First-principles data

Crystal	Space group	Case	Method	Remark	Adsorption energy of CO in the random phase approximation [eV]
KAg2Au3	P6/mmm	(10-11) surface, sites: 2	RPA, on RPBE's structures	relaxed again to a volume 8% larger than its try's	-0.27
Rh3Cu (001)	P4/nmm, #129	sites: 2	RPA, on RPBE's structures	-	-0.75
Nb5Si3 (110)	I4/mcm, #140	-	RPA, on RPBE's structures	-	-2.61
Pd2PtAl6	Immm	(101) surface, sites: 2	RPA, on RPBE's structures	-	-0.28